Formula, Symmetry, System, Method, Remark, Result
ScMnGe, P4/nmm, -, HSE06, -, calculated energy band gap 0.00 eV
CuCrO2, P63/mmc, spins up-down-up-down, LDA+U, -, magnetic moment per atom 0.00 μB per atom
CuIn2SbSe2, I-4m2, -, r2SCAN, -, bulk modulus 53 GPa
In2Al3As4Bi, I-4m2, -, SCAN, doubtful: it includes the strain energy of another functional's geometry, ΔHf -0.33 eV/atom
AuAlSnSe4, I-4, -, PET-MAD-S 1.6 (machine-learned potential), -, shear modulus (VRH average) 5.11 GPa; Hill-averaged Young's modulus 14.58 GPa; elastic constant C11 45.66 GPa; elastic constant C12 21.56 GPa; elastic constant C13 28.82 GPa; elastic constant C33 51.90 GPa
Au3Mg4, I4/mmm, -, PET-OMat-S (machine-learned potential), -, shear modulus (VRH average) 23.33 GPa; Hill-averaged Young's modulus 62.40 GPa; Poisson's ratio (Voigt–Reuss–Hill average) 0.337; aggregate compressional wave velocity VP 3.290 km s⁻¹; polycrystalline shear wave velocity 1.631 km s⁻¹; θD^el 205.7 K
AuIF6, Fm-3m, -, optB88-vdW, -, CBM effective mass 0.63 m_e
RbGeCl3, Pmn21, -, WC, doubtful: it includes the strain energy of another functional's geometry, energy difference ΔE with respect to the R-3 phase 7.35 meV/atom